First-principles data

PBE0-D3(BJ)//ωB97X-D3(BJ) run on gas-phase dissociative electron attachment e⁻ + RuMeCl → RuCl + CH3⁻ (remark: not checked against measurements; a ground state's spin is unsure) finished: thermochemical threshold energy at 0 K = 2.30 eV
PBE0-D3(BJ)//ωB97X-D3(BJ) run on gas-phase dissociative ionization e⁻ + Mo(iPrCp)H → Mo(iPrCp) + H⁺ + 2 e⁻ (remark: not checked against measurements; a ground state's spin is unsure) finished: thermochemical threshold energy at 0 K = 16.69 eV
CCSD(T)//ωB97X-D3(BJ) run on gas-phase DI process e⁻ + CH2FCHF2 → 2e⁻ + CHF2⁺ + CH2F, parent molecule: 1,1,2-trifluoroethane finished: thermochemical threshold energy at 0 K = 12.68 eV
CCSD(T)//ωB97X-D3(BJ) run on gas-phase ion-pair formation e⁻ + SiMe2(vinyl) → SiMe(vinyl)⁺ + CH3⁻ + e⁻ (remark: not checked against measurements) finished: thermochemical threshold energy at 0 K = 10.34 eV